Calculated properties

Task: estimate the DFT (PBEsol) result for Mg3ZnO4 (magnesium zinc oxide) [Imm2, no. 44] (+2% uniaxial strain parallel to [100]).
Answer: hole mass (harmonic mean over directions) 1.832 m_e, energy relative to the unstrained cell 1.098 meV/atom and uniaxial stress, positive in tension 1.540 GPa

Q: What does DFT-LDA give for CoSbS (cobalt antimony sulfide) [P2_13, no. 198] (-0.5% uniaxial strain parallel to [001]) (remark: doubtful)?
A: The hole mass (harmonic mean over directions) is 0.541 m_e.

Task: estimate the DFT (PBEsol) result for InGaAl4N6 (indium gallium aluminum nitride) [P3m1, no. 156] ((0001) in-plane biaxial strain of +1.5%).
Answer: hole mass (harmonic mean over directions) 0.783 m_e, energy relative to the unstrained cell 5.945 meV/atom and mean in-plane stress, positive in tension 5.573 GPa

Q: What does DFT (PBE) give for SiWO5 [Pm] (+1.5% biaxial strain in the (001) plane) (remark: doubtful)?
A: The hole mass (harmonic mean over directions) is 3.733 m_e.